Formula & Symmetry & System & Method & Remark & Result \\
\hline
bare TiN(100) & - & surface Ti atom (bonded to 5 N, and to N of the adsorbate; 0.1 Å below the adsorbate-free surface's top heavy atom) beside intact adsorbed SiMe3(NMe2), coverage 0.86 per nm² & PBEsol ΔSCF on r2SCAN+rVV10 geometries & its lab check passed, but had no case like this & ΔBE(Ti 2p3/2) vs. the substrate peak 0.14 eV \\
fluorinated α-Al2O3(0001), with 10.2 F per nm² & - & reaction Al* + 3 F* + 2 C2H6(g) → Al vacancy + AlF(C2H5)2(g) + 2 HF(g) at a top Al atom (originally bonded to 3 F and 3 O), in a rebuilt form of the surface, 1.37 nm² cell & rev-vdW-DF2//r2SCAN+rVV10 & r2SCAN+rVV10 missed its lab check on which materials etch; the starting site has a lower form; the surface has many rebuilt forms, and lower ones may exist & overall reaction energy, normalized per atom removed 7.84 eV \\
C54 TiSi2 & Fddd & Pd migration by the vacancy mechanism, path: the lowest for long-range travel, on Ti's site, paired with a vacancy of Ti & RPBE & not checked against measurements & migration barrier E$_{m}$ 4.03 eV \\
monoclinic HfO$_{2}$ & P2$_{1}$/c & La$_{\mathrm{Hf}}$–V$_{\mathrm{O}}$, on O bonded to 3 Hf at 2.08 Å on average, magnetization 0 μB per cell at charge +1 and 1 μB per cell at charge 0 & HSE06 & - & E(+/0) - E$_{VBM}$ 3.96 eV; donor ionization energy (+/0) 1.76 eV \\
W (110), bare & - & bis(cyclopentadienyl)dimethylhafnium adsorbed on a full inhibitor layer of pyridine (bound by pyridine → C5H4N* + ½ H2; 4.7 per nm²), in-plane cell area 1.48 nm² & r2SCAN+rVV10 & not checked against measurements & molecular ΔE$_{ads}$ (negative for binding) -0.69 eV \\
gas-phase DI channel e⁻ + ZrCl$_{2}$(NH$_{2}$) → 2e⁻ + ZrCl(NH$_{2}$)⁺ + Cl & - & - & r2SCAN-D4//ωB97X-D3(BJ) & not checked against measurements & minimum energy thermochemically required for the reaction at 0 K 11.97 eV \\
SiCl2 adsorbed on a free monolayer of MoS2 & - & coverage 0.72 per nm², intact & r2SCAN+rVV10 & - & shortest bond from adsorbate Si to surface S 2.65 angstrom; largest change in Si–Cl bond distance upon adsorption 0.023 angstrom \\
gas-phase dissociation TiF4(NHMe2) → TiF3(NHMe2) + F & - & - & B2GP-PLYP-D3(BJ)//ωB97X-D3(BJ) & not checked against measurements & BDE at 0 K 5.42 eV \\
BCl$_{3}$/hydroxylated m-ZrO$_{2}$($\bar{1}$11), bridging OH density 4.5 nm⁻² & - & intact molecule, surface coverage 0.75 nm^-2 & RPBE-D3//r2SCAN+rVV10 & not checked against measurements; a bond of the surface opens & binding energy to the surface (negative if bound) -2.00 eV \\
gaseous In(allyl) & - & name: (allyl)indium & ωB97M-V//ωB97X-D3(BJ) & a structure keeps a stray imaginary mode & proportion of C 2p character in the vertically ionised molecular orbital 82 %; proportion of In 5p character in the vertically ionised molecular orbital 13 %; root-mean-square orbital radius r$_{rms}$ of the electron removed by vertical ionization 1.9 angstrom \\
cleavage of a bond to H in SiH$_{2}$N(C(CH$_{3}$)(NCH$_{3}$))(CH$_{3}$)* forming SiHN(C(CH$_{3}$)(NCH$_{3}$))(CH$_{3}$)* and H* on ruthenium (10$\bar{1}$5) & - & - & optB88-vdW//rev-vdW-DF2 & the same calculation in rev-vdW-DF2 missed its lab check & activation energy from the adsorbed reactant 0.10 eV \\
two-atom system of uncharged Mn and Y in free space & - & state: lowest found, ratio: interaction energy / unscreened nuclear repulsion energy & scalar-relativistic r2SCAN & not checked against measurements & screening function at an interatomic distance of 2 Å -5.9e-05; screening function at an interatomic distance of 2.2 Å -0.000112 \\
titanium aluminum nitride Ti$_{2}$AlN & P6$_{3}$/mmc & H$_{\mathrm{i}}$, most stable site with zero-point energy, H next to 3 Ti, 3 Al and 1 N, H taken from H2 gas & r2SCAN & not checked against measurements & solution energy E$_{sol}$ including zero-point energy 0.09 eV \\
the reaction SiCl(CH3)2* → SiClCH3* + CH3* on Ni(111) & - & - & harmonic transition-state theory on optB88-vdW//rev-vdW-DF2 & the same calculation in rev-vdW-DF2 missed its lab check on barriers & log10 of the forward rate constant in s⁻¹ at 200 °C 6.0; log10 of the forward rate constant in s⁻¹ at 300 °C 7.1; log10 of the forward rate constant in s⁻¹ at 400 °C 7.9; log10 of the reverse reaction rate per site in s⁻¹ at unit coverages and 300 °C 7.2 \\
free-standing (100) slab of polar orthorhombic (Pca21) Hf$_{0.5}$Zr$_{0.5}$O$_{2}$ with 6 cation layers & - & polar axis c, Hf and Zr in alternate planes, 1×2 cell, bare, doped with 1 Si for Hf per 51 Å² cell, dopants in the second cation layer at the face with the lower vacuum level before doping & LDA on r2SCAN+rVV10 geometries & the same calculation in r2SCAN+rVV10 missed its lab check; the doped film is only metastable; includes the doped film's leaving its phase with the dopants in the middle & silicon segregation energy ΔE$_{seg}$ (zero at the film center, negative = more stable) 0.130 eV per Si \\
α-cristobalite SiO2(101) with 4.9 single silanols per nm² & - & surface O atom (bonded to H and Si, and to Al of the adsorbate; donating an H bond to O; 0.1 Å below the adsorbate-free surface's top heavy atom) beside the adsorbed product of the step O-AlMe(OiPr)* + NH3 → O-Al(NH2)(OiPr)* + CH4 (earlier: AlMe2(OiPr) monomer binds at O-H and loses Me as CH4), coverage 0.61 per nm² & PBEsol ΔSCF on r2SCAN+rVV10 geometries & its lab check passed, but had no case like this; the product may have lower forms & BE(O 1s) relative to E$_{vac}$ of the surface prior to adsorption (single-line experimental calibration) 539.86 eV; ΔBE(O 1s) vs. the substrate peak 1.92 eV \\
a-In–Ga–Zn–O with cation ratio In:Ga:Zn = 3:1:2 & - & O atom (bonded to 1 In and 2 Ga; 3.69 Å from the defect) at an O vacancy holding two H (charge +2; as one H on metal and a hydroxyl; the missing O was bonded to 1 In, 1 Ga and 2 Zn; nearest metals Zn at 1.7 Å, Ga at 2.0 Å, Zn at 2.1 Å, In at 3.0 Å and Ga at 3.4 Å) & LAK on r2SCAN geometries & such values missed their lab check; a learned potential made the glass; includes a lasting rearrangement of the glass & ¹⁷O quadrupolar coupling constant C_Q 4.77 MHz \\
N at the coincidence interface of Ir(111) with Si-terminated 3C-SiC(111) & - & one solute atom per 0.77 nm², matched at 4:3 surface cells, rotated by 30°, SiC strained by 1.9% and 1.9% & PBEsol & the same calculation in r2SCAN missed its lab check; an idealized interface, with no sites tried inside the SiC; the conductor would break within itself first & effect of solute on work of separation, per solute atom, Rice-Wang (positive = cohesion-enhancing, negative = embrittling), Ir-side fracture surface carrying the solute -1.59 eV \\
O in place of one Rh atom 4.3 Å below the Rh(111) surface & - & O relaxes off the site & rev-vdW-DF2 & this method missed its lab check on pure metals & ΔE for host + H$_{2}$O(g) → host with O replacing one Rh + H$_{2}$(g) + Rh(s) 3.68 eV \\
the gas-phase dissociation Mo(CO)5(N2) → Mo(CO)4(N2) + CO & - & - & B2GP-PLYP-D3(BJ)//ωB97X-D3(BJ) & not checked against measurements & BDE at 0 K 1.71 eV \\
second transition state in the aqueous cleavage of the Si-O bond of Si(NHSiH3)(OSiH3)(OH)-OSiH3 (a cluster model of silicon oxynitride) by H3PO4 & - & 3 further explicit waters, etchant at 1 mol/L, associative path; at this point: 2 H transfers & B3LYP-D4/C-PCM & - & Si–O_LG distance (LG: leaving group) 1.863 angstrom; imag. freq. (abs. value) 430 cm^-1 \\
HfZrO4 & Cmmm & Si on Zr's site & r2SCAN with HSE06 band edges & a further charge may be stable & most positive thermodynamically stable charge state 2 e; lowest thermodynamically stable charge state 0.00 e \\
gas-phase reaction V(SiH$_{3}$)$_{3}$⁻ → V(SiH$_{3}$)$_{2}$⁻ + SiH$_{3}$ & - & - & ωB97M-V//ωB97X-D3(BJ) & not checked against measurements & energy of dissociation at 0 K 2.34 eV \\
the gas-phase reaction Hf(CH3)2Cp2 + Si(NH2)4 → Hf(NHSi(NH2)3)(CH3)2Cp + CpH & - & second reactant: a molecular model of an amino group; surface modeled: silicon nitride & ωB97X-D3(BJ) & the new group bends back onto the metal, which a surface may not allow & newly formed Hf–N bond distance in product 1 2.10 angstrom; BO_Mayer(Hf–N) of the new bond in product 1 0.91; partial atomic charge (Hirshfeld) on Hf in product 1 0.59 e \\